DFT results

compound	symmetry	functional	result
Mg3La4Y	P4/mmm, tetragonal	GGA-PBEsol	elastic stiffness c33 44.13 GPa; elastic stiffness c44 34.70 GPa; ν (Hill average) 0.262; vL (polycrystal) 3.596 km/s; transverse sound velocity vt of the polycrystalline aggregate 2.043 km/s; elastic Debye temperature θD 215.8 K
Sr2MgAu	P4/mmm	GGA-PBEsol	elastic stiffness c33 32.85 GPa; elastic stiffness c44 20.02 GPa; ν (Hill average) 0.268; vL (polycrystal) 3.049 km/s; transverse sound velocity vt of the polycrystalline aggregate 1.717 km/s; elastic Debye temperature θD 181.8 K
RuNiGe4	I4/mcm, tetragonal	GGA-PBEsol	elastic stiffness c33 287.6 GPa; elastic stiffness c44 36.47 GPa; ν (Hill average) 0.330
La2Sc2BiSb	I4mm, tetragonal	GGA-PBEsol	elastic stiffness c33 119.1 GPa; elastic stiffness c44 22.93 GPa; ν (Hill average) 0.298; vL (polycrystal) 3.930 km/s; transverse sound velocity vt of the polycrystalline aggregate 2.109 km/s; elastic Debye temperature θD 230.1 K
LaYRu2Si2	P4mm, tetragonal	GGA-PBEsol	elastic stiffness c33 105.0 GPa; elastic stiffness c44 32.82 GPa; ν (Hill average) 0.267
Pb2CdSTe2	P-3m1, trigonal	GGA-PBEsol	elastic stiffness c33 70.75 GPa; elastic stiffness c44 25.25 GPa; ν (Hill average) 0.324; vL (polycrystal) 3.216 km/s; transverse sound velocity vt of the polycrystalline aggregate 1.641 km/s; elastic Debye temperature θD 179.1 K
HfNi6Si6	P6/mmm, hexagonal	GGA-PBEsol	elastic stiffness c33 471.7 GPa; elastic stiffness c44 98.41 GPa; ν (Hill average) 0.294; vL (polycrystal) 6.601 km/s; transverse sound velocity vt of the polycrystalline aggregate 3.568 km/s; elastic Debye temperature θD 518.4 K
Pt3B2	R-3c, rhombohedral	GGA-PBEsol	elastic stiffness c33 278.8 GPa; elastic stiffness c44 138.5 GPa; ν (Hill average) 0.348; vL (polycrystal) 4.818 km/s; transverse sound velocity vt of the polycrystalline aggregate 2.326 km/s; elastic Debye temperature θD 339.2 K
La2AuAl6Ge4	R-3m	GGA-PBEsol	elastic stiffness c33 139.2 GPa; elastic stiffness c44 45.91 GPa; ν (Hill average) 0.270; vL (polycrystal) 5.028 km/s; transverse sound velocity vt of the polycrystalline aggregate 2.825 km/s; elastic Debye temperature θD 338.9 K
SrPt2GaAl	I-4m2, tetragonal	GGA-PBEsol	elastic stiffness c33 146.1 GPa; elastic stiffness c44 38.70 GPa; ν (Hill average) 0.379; vL (polycrystal) 3.784 km/s; transverse sound velocity vt of the polycrystalline aggregate 1.670 km/s; elastic Debye temperature θD 208.2 K
ScCu5	P6/mmm, hexagonal	HSEsol	elastic stiffness c33 226.6 GPa; elastic stiffness c44 40.00 GPa; ν (Hill average) 0.325
SrMg2Zn2In2	R-3m, rhombohedral	GGA-PBEsol	elastic stiffness c33 69.64 GPa; elastic stiffness c44 27.34 GPa; ν (Hill average) 0.209; vL (polycrystal) 4.162 km/s; transverse sound velocity vt of the polycrystalline aggregate 2.525 km/s; elastic Debye temperature θD 289.7 K
ordered Cs0.5K0.5Te0.5Se0.5	P3m1, trigonal	GGA-PBEsol	elastic stiffness c33 14.72 GPa; elastic stiffness c44 8.29 GPa; ν (Hill average) 0.300; vL (polycrystal) 2.430 km/s; transverse sound velocity vt of the polycrystalline aggregate 1.298 km/s; elastic Debye temperature θD 124.2 K
Ta2Nb5	I4/mmm, tetragonal	GGA-PBEsol	elastic stiffness c33 273.3 GPa; elastic stiffness c44 23.41 GPa; ν (Hill average) 0.408; vL (polycrystal) 4.623 km/s; transverse sound velocity vt of the polycrystalline aggregate 1.822 km/s; elastic Debye temperature θD 236.5 K
ZrNbW2N4	P-6m2, hexagonal	GGA-PBEsol	elastic stiffness c33 574.6 GPa; elastic stiffness c44 139.8 GPa; ν (Hill average) 0.282; vL (polycrystal) 6.876 km/s; transverse sound velocity vt of the polycrystalline aggregate 3.787 km/s; elastic Debye temperature θD 574.3 K
IrCoCu2Al6	P3m1, trigonal	HSE	elastic stiffness c33 305.6 GPa; elastic stiffness c44 79.40 GPa; ν (Hill average) 0.241
RbHgBiBr6	P312, trigonal	GGA-PBEsol	elastic stiffness c33 8.64 GPa; elastic stiffness c44 4.31 GPa; ν (Hill average) 0.348; vL (polycrystal) 1.826 km/s; transverse sound velocity vt of the polycrystalline aggregate 0.883 km/s; elastic Debye temperature θD 87.63 K
Ca2Ag	I4/mcm, tetragonal	GGA-PBEsol	elastic stiffness c33 43.88 GPa; elastic stiffness c44 12.60 GPa; ν (Hill average) 0.313; vL (polycrystal) 3.772 km/s; transverse sound velocity vt of the polycrystalline aggregate 1.966 km/s; elastic Debye temperature θD 211.4 K
Ta2WAl	P4/mmm, tetragonal	r²SCAN	elastic stiffness c33 342.3 GPa; elastic stiffness c44 116.6 GPa; ν (Hill average) 0.298; vL (polycrystal) 4.888 km/s; transverse sound velocity vt of the polycrystalline aggregate 2.622 km/s; elastic Debye temperature θD 340.5 K
PbCd3Se4	I-42m, tetragonal	SOGGA	elastic stiffness c33 53.88 GPa; elastic stiffness c44 3.20 GPa; ν (Hill average) 0.450; vL (polycrystal) 3.036 km/s; transverse sound velocity vt of the polycrystalline aggregate 0.919 km/s; elastic Debye temperature θD 99.91 K
Ti4Co	I4/m	GGA-PBEsol	elastic stiffness c33 217.8 GPa; elastic stiffness c44 50.18 GPa; ν (Hill average) 0.333; vL (polycrystal) 6.080 km/s; transverse sound velocity vt of the polycrystalline aggregate 3.041 km/s; elastic Debye temperature θD 413.3 K
YCoRuGe2	I-4m2	GGA-PBEsol	elastic stiffness c33 234.6 GPa; elastic stiffness c44 75.61 GPa; ν (Hill average) 0.283; vL (polycrystal) 5.539 km/s; transverse sound velocity vt of the polycrystalline aggregate 3.046 km/s; elastic Debye temperature θD 398.4 K
MgZrSb	P4/nmm, tetragonal	SOGGA	elastic stiffness c33 168.2 GPa; elastic stiffness c44 31.78 GPa; ν (Hill average) 0.281; vL (polycrystal) 4.728 km/s; transverse sound velocity vt of the polycrystalline aggregate 2.610 km/s; elastic Debye temperature θD 306.5 K
Hf3Nb3CoSb2	P-62m, hexagonal	GGA-PBEsol	elastic stiffness c33 231.4 GPa; elastic stiffness c44 82.04 GPa; max. Γ phonon freq. (computed cell) 234.1 cm⁻¹; ν (Hill average) 0.300; vL (polycrystal) 4.824 km/s; transverse sound velocity vt of the polycrystalline aggregate 2.577 km/s
LaPdSi	P63/mmc	GGA-PBEsol	elastic stiffness c33 115.2 GPa; elastic stiffness c44 29.59 GPa; ν (Hill average) 0.363; vL (polycrystal) 4.471 km/s; transverse sound velocity vt of the polycrystalline aggregate 2.072 km/s; elastic Debye temperature θD 248.8 K
Mg3PtAu2	P4/mmm, tetragonal	GGA-PBEsol	elastic stiffness c33 125.3 GPa; elastic stiffness c44 67.68 GPa; ν (Hill average) 0.341
MgPdGa	P-62m, hexagonal	GGA-PBEsol	elastic stiffness c33 119.6 GPa; elastic stiffness c44 48.58 GPa; ν (Hill average) 0.303; vL (polycrystal) 4.825 km/s; transverse sound velocity vt of the polycrystalline aggregate 2.563 km/s; elastic Debye temperature θD 338.5 K
LaSc2NO2	P-3m1, trigonal	GGA-PBEsol	elastic stiffness c33 317.2 GPa; elastic stiffness c44 130.4 GPa; ν (Hill average) 0.210; vL (polycrystal) 7.554 km/s; transverse sound velocity vt of the polycrystalline aggregate 4.575 km/s; elastic Debye temperature θD 647.8 K
Al2S2Se	I41md, tetragonal	r²SCAN	elastic stiffness c33 56.18 GPa; elastic stiffness c44 24.43 GPa; ν (Hill average) 0.216; vL (polycrystal) 4.855 km/s; transverse sound velocity vt of the polycrystalline aggregate 2.920 km/s; elastic Debye temperature θD 331.2 K
La4In2O	I4/mmm, tetragonal	GGA-PBEsol	elastic stiffness c33 67.20 GPa; elastic stiffness c44 7.52 GPa; ν (Hill average) 0.360; vL (polycrystal) 3.484 km/s; transverse sound velocity vt of the polycrystalline aggregate 1.631 km/s; elastic Debye temperature θD 178.4 K
FeRhSe2	P-4m2	rVV10	elastic stiffness c33 39.94 GPa; elastic stiffness c44 11.02 GPa; ν (Hill average) 0.270
BaPt2Zn4	P42/mnm, tetragonal	GGA-PBEsol	elastic stiffness c33 148.0 GPa; elastic stiffness c44 41.39 GPa; ν (Hill average) 0.355; vL (polycrystal) 3.656 km/s; transverse sound velocity vt of the polycrystalline aggregate 1.732 km/s; elastic Debye temperature θD 221.4 K